Crystal & Space group & Method & Computed band gap [eV] \\
\hline
SrRuIrO6 & P312 & GGA-PBEsol & 0.00 \\
Cu$_{4}$SeO & P$\bar{4}$3m & HSE & 2.37 \\